{"compound": "CdF2", "space_group": "P3121, no. 152", "method": "PBEsol", "remark": "doubtful", "static k value": 25, "measured": "CdF2 (fluorite, Fm-3m): static permittivity = 8.3"}
{"compound": "Cs2LiYF6", "space_group": "Fm-3m, no. 225", "method": "PBE0@PBE", "calculated smallest valence-to-conduction band gap at the same k-point [eV]": 10.95}
{"compound": "GeBi2Te4", "system": "two-dimensional crystal", "method": "GLLB-SC", "average electron effective mass [m0]": 0.12}
{"compound": "ZrGeSi4N8", "space_group": "Pm", "method": "PBE", "volume per atom [Å3/atom]": 12}
{"compound": "MgZn2O3", "space_group": "P3m1, no. 156", "system": "+3% (10-10) biaxial strain, out-of-plane dimension fixed", "method": "PBEsol", "ΔE vs. the undeformed cell [meV/atom]": 18.08, "average of the two in-plane principal stresses (tension taken as positive) [GPa]": 7.971}
{"compound": "Pd6AlBi", "space_group": "P4/mmm, no. 123", "system": "-1.5% strain along the [001] axis, no transverse cell relaxation", "method": "PBEsol", "⟨dNN⟩ [Å]": 2.718, "minimum distance from Bi to its nearest neighbors [Å]": 2.805, "longest Bi–neighbour distance in the first coordination sphere [Å]": 2.865}
{"compound": "SnGe2SiO8", "space_group": "P3m1, no. 156", "method": "PBEsol", "directional harmonic mean hole mass ⟨1/mh*⟩⁻¹ [m0]": 2.800}
{"compound": "InAlO3", "space_group": "R3c, no. 161", "system": "under biaxial strain of +3% in the (11-20) plane", "method": "HSE06", "calculated band gap [eV]": 3.9}